Simulation summary

Calculations on gaseous NiCp(OH)⁻ (doublet, anion of: (cyclopentadienyl)(hydroxo)nickel) with ωB97X-D3(BJ) yield a Ni partial atomic charge (Hirshfeld) of 0.02 e, a Hirshfeld charge on the Cp ligand of -0.60 e, a Hirshfeld charge of the hydroxo ligand of -0.42 e, a spin population (Hirshfeld) of the nickel atom of 0.91, a sum of Hirshfeld atomic spin populations over the Cp ligand of 0.04 and a Hirshfeld spin population of the OH ligand of 0.05.
Calculations on molybdenum cluster (3 atoms) on α-phase Al₂O₃(0001) (fluorinated, 15.3 μ-F per nm²) (no reaction with the surface) with DFT-PBEsol (remark: the same calculation in r2SCAN+rVV10 missed its lab check; the flat form isn't level) yield an energy of the heaped or upright form less the flat-lying form of 0.02 eV.
Calculations on an ordered monolayer of the thiol C6HF5S (R-SH → RS* + ½ H2, R = pentafluorophenyl) on bare Cu(111) surface (3.64 molecules/nm², 2 per cell) with BEEF-vdW on rev-vdW-DF2 geometries (remark: not checked against measurements; without the metal adatoms that real thiolates bind) yield an energy of reaction per attached molecule starting from the unfunctionalised substrate and the gas (negative if downhill) of -0.86 eV.
Calculations on antisite disorder in zirconium trialuminide [I4/mmm] (Al3Zr-type structure, Bragg-Williams order parameter 0.90, 1 for perfect order and 0 for a random alloy) with DFT-PBEsol yield a mass per unit volume of 4.15 g/cm3 and a volume change relative to the perfect crystal with the same number of lattice sites (uncertainty at least 0.5 percentage points) of 1.0 %.
Calculations on the (30-31) twin grain boundary in WC-structured MoP with DFT-r2SCAN yield a minimum Mo-Mo internuclear distance of 2.95 Å, a minimum Mo-P internuclear distance of 2.38 Å and a minimum P-P internuclear distance of 2.12 Å.
Calculations on an O atom (bonded to 1 In and 2 Ga at 1.85 to 2.15 Å) in amorphous phase of In-Ga-Zn-O with 2:3:1 cation stoichiometry (pristine structure from quench run 1) with LAK on r2SCAN geometries (remark: such values missed their lab check; a learned potential made the glass) yield a NQCC C_Q for ¹⁷O of 4.51 MHz.
Calculations on the reaction O-H* + Hf(OtBu)4 → O-Hf(OtBu)3* + tBuOH (Hf(OtBu)4 = tetrakis(tert-butoxo)hafnium) on hydroxylated monoclinic ZrO2(-111), with 4.5 bridging OH per nm² (1.33 nm² cell) with rev-vdW-DF2//r2SCAN+rVV10 (remark: not checked against measurements) yield a final-state energy with products adsorbed, relative to reactants at infinite separation of -1.62 eV, a net reaction energy with reactants and products at infinite separation of -1.16 eV, a ΔE, separated reactants → separated products, annealed surface of -1.36 eV and a by-product desorption energy of 0.46 eV.
Calculations on gaseous Se(iPr)2 (name: diisopropylselenium) with ωB97M-V//ωB97X-D3(BJ) (remark: not checked against measurements; the ion is at best metastable) yield an AEA to a weakly bound anionic complex of fragments of -0.45 eV.
Calculations on an In atom (neighbours O at 2.04, 2.05, 2.09, 2.13 and 2.21 Å; nearest metal Ga at 2.99 Å; 3.76 Å from the defect) at an O vacancy (charge +2; the missing O was bonded to 4 In; nearest metals In at 2.2 Å, In at 2.2 Å, In at 2.7 Å, In at 3.4 Å and In at 3.7 Å) in amorphous In-Ga-Zn oxide (In:Ga:Zn = 4:1:1) with r2SCAN ΔSCF (remark: not checked against measurements; a learned potential made the glass; includes a lasting rearrangement of the glass; without the cell's charged background, about 0.2 eV higher per unit of positive charge) yield a ΔE_B(In 3d) with respect to the pristine-film In average of -0.64 eV.
With DD-RSH-CAM, we obtain for In on Sb's site in orthorhombic Sb2Se3 [Pnma] (on the 4c site with 5 Se neighbours at a mean 2.84 Å) (remark: a further charge may be stable; a charge may not be stable) a maximum stable charge state, q_max of 0.00 e.
With DFT-r2SCAN, we obtain for As on Ga's site next to N on As's site in zinc-blende GaAs [F-43m] (charge 0, atom: Ga with 1 N at 1.93 Å and 3 As at 2.46 to 2.53 Å, 1.9 Å from the defect) a Ga Bader charge q (ground state) of 0.94 e and a Bader charge difference Δq of Ga (defective minus pristine crystal) of 0.27 e.
With r2SCAN+rVV10//rev-vdW-DF2, we obtain for the reaction cyclo[CH(SiH2)CHCHCHCH]* → (Cp)* + SiH2* on Si-terminated ZrSi2(021) (axes c < a < b) (remark: not checked against measurements) a ΔE_r (each adsorbed species calculated separately) of -0.26 eV.
With r2SCAN-D4/SMD//B3LYP-D4, we obtain for the aqueous cleavage of the Si-N bond of Si(OH)3-N(SiH3)2 (a cluster model of silicon nitride) by acid hydrolysis with H3O⁺ (3 further explicit waters, etchant at 1 mol/L, associative path) (remark: this method missed its lab check; the change with temperature is unreliable; ωB97M-V's Si-N barriers are far below those from measured etch rates) a log10 of the Eyring rate constant per bond (s⁻¹) at 80 °C and 1 M etchant of 0.5 and a log10 of the Eyring rate constant per bond (s⁻¹) at 160 °C and 1 M etchant of 0.9.
With DFT-HSE06, we obtain for Ga_Mg in periclase (magnesium oxide) (most favourable atomic arrangement for each defect charge) (remark: not checked against measurements) an elastic dipole P at charge +1, Fermi level at the valence band maximum, with P_ij = P δ_ij (positive for expansion of the host) of -0.6 eV.
Calculations on gaseous TiHCl⁻ (quartet, anion of: chlorohydridotitanium) with r2SCAN-D4//ωB97X-D3(BJ) (remark: a ground state's spin is unsure) yield an electronic spin-state splitting E_doublet − E_quartet of 0.27 eV.
Calculations on rock salt GaN with Ge on 12.5% of the cation sites and compensating vacancies on 4.17% of the cation sites (stress-free, one quasi-random Ga40Ge6N48 cell) with HSE06 on r2SCAN+rVV10 geometries (remark: not checked against measurements) yield a valence-band-edge shift from the wurtzite phase, referenced to the anions of -0.90 eV and a CBO with respect to the wurtzite phase (anion-aligned, positive if higher than in wurtzite) of -1.00 eV.
Calculations on H_i⁺ bonded to O at the 180° domain boundary on the (010) plane in polar Pca2₁ HfO₂ (tetragonal mode in antiphase across the wall, in-register polar layers (Pbca-like), +1 charge state, defect position (0.25, 0.25, 0.25) in nonpolar parent cell units, O site of coordination number 4, one defect every 53 Å² of wall, wall motion via oxygen crossing the cation layer) with r2SCAN on r2SCAN+rVV10 geometries (remark: not checked against measurements) yield an energy barrier for moving the defect-free domain wall over the same wall area of 0.856 eV.
With transition-state theory on rev-vdW-DF2//r2SCAN+rVV10, we obtain for the reaction O-H* + HfCl4 → O-HfCl3* + HCl on amorphous InGaZnO4 with 6.9 OH per nm² (1.16 nm² cell, gas at 10 Pa) (remark: this method missed its lab check on sticking probabilities; one patch of a glass that a learned potential made; the slab has a lower form) a lg(k_rev/s⁻¹), T = 250 °C of 10.6 and a log10 γ (γ = reaction probability per collision) at 250 °C of 0.0.
With HSE06 (partly with r2SCAN force constants) + T-matrix and Boltzmann transport, we obtain for H_N in beta-silicon nitride (isotropic average, 1 × 10²⁰ cm⁻³ defects of charge +2 at the N(2c) site on the C_3 axis, excluding scattering by free carriers) (remark: the same calculation in r2SCAN missed its lab check on dopants that give free carriers; the defect's scattering is probably a little low; this method makes the pure crystal's conductivity far too high; a defect's relative effect may be much too large; rough, as a distortion around the defect is nearly unstable) a decrease in the lattice contribution to the thermal conductivity at room temperature of 54 %.
With LAK on r2SCAN geometries, we obtain for an O atom (bonded to 2 In, 1 Ga and 1 Zn at 1.93 to 2.37 Å) in amorphous phase of In-Ga-Zn-O with 5:1:3 cation stoichiometry (pristine structure from quench run 4) (remark: such values missed their lab check; a learned potential made the glass) a NQCC C_Q for ¹⁷O of -1.97 MHz.
Calculations on a surface Ti atom (bonded to 8 Si, and to N of the adsorbate; level with the adsorbate-free surface's top heavy atom) beside intact adsorbed N2H4 on clean C54 TiSi₂(001) surface (surface coverage 0.64 nm⁻²) with PBEsol ΔSCF on r2SCAN+rVV10 geometries (remark: its lab check passed, but had no case like this; the thin slab distorts; the surface is metastable, as it has a lower form) yield a titanium 2p3/2 core-electron binding energy shift (ΔCEBE) from the same level in the substrate of 0.59 eV.
Calculations on the reaction O-SiH2(NHtBu)* + H2O → O-SiH2(OH)* + tBuNH2 (co-reactant's ligand exchange; following O-H* + SiH2(NHtBu)2 → O-SiH2(NHtBu)* + tBuNH2; the grafted Si is bonded to one O of the surface) on OH-terminated amorphous SiO₂ (4.1 OH/nm²) (1.45 nm² supercell) with HSE06-D3(BJ)//r2SCAN+rVV10 (remark: not checked against measurements; one patch of a glass that a learned potential made) yield an adsorption energy prior to reaction, negative for binding of -0.47 eV and a net reaction energy including product desorption, from separated reactants to separated products of -0.14 eV.
Calculations on an O atom (bonded to 2 In and 1 Ga at 1.93 to 2.17 Å) in amorphous phase of In-Ga-Zn-O with 2:2:1 cation stoichiometry (pristine structure from quench run 6) with DFT-r2SCAN (remark: such values missed their lab check; a learned potential made the glass) yield a NQCC C_Q for ¹⁷O of 4.95 MHz and a quadrupolar asymmetry parameter η_Q of 0.50.
With r2SCAN+rVV10, we obtain for the band of the Si-Si stretch of SiH bonded to two Cl and Si (mixed with the motion of the slab's own bonds; symmetric Si-Cl stretch of Cl bonded to Si; one mode per cell) at the reacting site after the step SiH2Cl2(g) → SiHCl2* + H* (at two neighbouring top atoms (bare Si and bare Si)) on otherwise hydrogen-covered silicon (111) face (1.2 nm² surface cell) (remark: the product may have lower forms; less sure, as it couples to atoms that were held) a wave number (harmonic) of 432 cm^-1 and a harmonic wavenumber after deuteration (H → D) of 426 cm^-1.